Simulation summary

Formula & Symmetry & measured & Method & Result \\
\hline
orthorhombic Cd2PI & #33 & - & the Wannier-Mott model (on r2SCAN's masses and permittivity) & effective Bohr radius of the Mott-Wannier exciton 26.9 angstrom; exciton binding energy in the hydrogenic Wannier model 0.044 eV \\
orthorhombic RhY3 & #62 & - & a learned potential, quasi-harmonic to first order, on a structure that the potential relaxed and DFT didn't & average linear thermal expansion coefficient at room temperature (machine-learning potential) 11.2 ×10⁻⁶ K⁻¹; mean Grüneisen constant at room temperature using a machine-learned force field 1.35; thermal pressure coefficient at room temperature from a machine-learning potential 2.04 MPa/K; lattice thermal expansion coefficient (1/a)(da/dT) at room temperature with an ML potential 10.5 ×10⁻⁶ K⁻¹; linear thermal expansion coefficient along the b axis at room temperature from a machine-learned potential 22.4 ×10⁻⁶ K⁻¹; thermal expansion coefficient along the c axis at room temperature from a machine-learned potential 0.7 ×10⁻⁶ K⁻¹ \\
La2C2Cl & C2/c & - & r2SCAN+rVV10 & mean atomic volume 21 A^3/atom \\
Li2LuPd2 & I4/mmm & - & r2SCAN & ΔHf -0.6 eV atom⁻¹ \\
orthorhombic LiSi2N3 & #36 & - & HSE06 & total magnetic moment per atom 0.0 Bohr magnetons per atom \\
hexagonal HgKSb & #194 & - & r2SCAN+rVV10 & energy width of the hyperbolic regime 0.00 eV; CIELAB chroma 7; L* value 71; CIELAB a* -6; b* component in CIE L*a*b* color space -4; solar absorptance αs (flat surface) 63 % \\
monoclinic ZnC2PH6Cl & #14 & - & the Bethe-Salpeter equation (on r2SCAN's bands) & BSE-calculated electron–hole binding energy of the lowest-lying spin-singlet exciton 0.758 eV; E(first bright exciton) − E(S1) 254 meV; E(first non-dark singlet) − E(S1) 64 meV; first bright exciton's total oscillator strength 0.15 per nm³; polarization-maximized oscillator strength of the lowest bright excitonic transition 0.4 per nm³; singlet–triplet exchange splitting of the lowest exciton 389.7 meV \\
rhombohedral ScNaS2 & #166 & - & HSE06 & theoretical smallest valence-to-conduction band separation at the same k-point 3.69 eV; mass per unit volume 2.73 g/cm^3; energy relative to the most stable decomposition products -160 meV/atom \\
rhombohedral manganese(III) oxide & #148 & Mn2O3 (cubic, Ia-3): formation enthalpy = -971.1 kJ/mol (293 K) & r2SCAN+U & ΔHf -2.0 eV atom⁻¹ \\
cubic Zn2IrMg & #225 & - & r2SCAN & total magnetic moment per atom 0.0 Bohr magnetons per atom \\
tetragonal AlCs2H5 & #123 & - & r2SCAN & mean atomic volume 20 A^3/atom \\
rhombohedral Sc2B3H & #166 & - & r2SCAN & mass per unit volume 3.52 g/cm^3; energy relative to the most stable decomposition products 30 meV/atom; cohesive energy per atom 5.66 eV atom⁻¹; DOS at EF 0.28 per eV per atom \\